With r²SCAN, we obtain for interstitial C in baddeleyite-type HfO2 (total magnetic moment 0 μB for q = 0 and 1 μB for q = -1, metastable configuration at q = -1) (remark: one charge is never the lowest (negative U); this method missed its lab check) an acceptor level (0/-) above E_v of 3.59 eV and an acceptor level (0/-) below E_c of 1.00 eV.
With transition-state theory on HSE06-D3(BJ)//r²SCAN+rVV10 with a CCSD(T) cluster correction, we obtain for the reaction F* + H* → HF(g) (recombinative desorption) at neighbouring atoms of two dimers in one row (Ge-F and Ge-H) on Si(001)-(2×1):H surface, apart from the reacting sites (cell cross-section 2.36 nm² parallel to the surface) (remark: r2SCAN+rVV10 missed its lab check on barriers; a state with two lone dangling bonds may have a lower, spin-polarized form; the products lie above the transition state) a log10 of the rate constant in s⁻¹ at 400 °C of -2.2, a log10 of the rate constant in s⁻¹ at 600 °C of 1.3, a log10 of the rate constant in s⁻¹ at 800 °C of 3.5 and a log10 of the rate constant in s⁻¹ at 1000 °C of 5.0.
Calculations on O vacancy near the amorphous SiO2/amorphous InGaZnO4 interface (model 2) (4.4 Å from interface 2 in a-InGaZnO4, coordinated by 1 Ga, 1 In and 1 Zn, E_F at the a-InGaZnO4 VBM, chemical potential referenced to O2 molecules) with HSE06 (remark: one site in one model; not checked against measurements) yield an E^f (q = 0) of 3.41 eV.
Calculations on a C atom (in a molecule with no bond to the surface; bonded to 3 F and C) of intact adsorbed CF3COOH on low-cristobalite SiO2 (101) facet terminated by single silanols at 4.9/nm² (θ = 0.61 nm⁻²) with HSE06 ΔSCF on r²SCAN+rVV10 geometries (remark: its lab check passed, but had no case like this) yield a binding energy E_b of the carbon 1s level with respect to the vacuum level of the surface without adsorbates (calibrated to one measured line) of 298.90 eV.